hexagonal BrCa2Ga2 (No. 194), (0001) surface plane | r2SCAN+rVV10 | workfunction 3.25 eV
LiNd6O4(BO3)3F2 (C2/c) | Boltzmann equation in r2SCAN | mean ratio of phonon line width to phonon frequency at 300 K (DFT-BTE, r2SCAN) 8.37 %
cubic F12KPd4 (No. 204) | r2SCAN | net magnetization 0.00 μ_B/atom
CaCu5-type Cu5Sr | r2SCAN | mass density 7.17 g/cc | energy relative to competing phases 0 meV/atom | cohesive energy 3.59 eV atom⁻¹ | N(EF) 0.47 per eV per atom
CuCdAlTe3 (C2221) | HSE06 | calculated minimum direct energy gap 1.89 eV | calculated band gap including spin-orbit coupling 1.65 eV | mass density 5.39 g/cc | energy relative to competing phases 14 meV/atom
rhombohedral AsIPb2 (No. 166) | r2SCAN+rVV10 | phonon mean free path at 50% cumulative lattice thermal conductivity at 300 K (BTE, r2SCAN) 13.7 nm | Γ_4ph/Γ_total of heat-carrying phonons at 300 K (r2SCAN, BTE) 17.0 %
monoclinic AsS2Sb2 (No. 12) | r2SCAN+rVV10 | mass density 5.18 g/cc | energy relative to competing phases -9 meV/atom | cohesive energy 3.19 eV atom⁻¹; vs observed: density 5.21 g/cm³ (pääkkönenite, X-ray density)
cubic Mo3W (No. 225) | r2SCAN | cell volume per atom 15.7 Å³/atom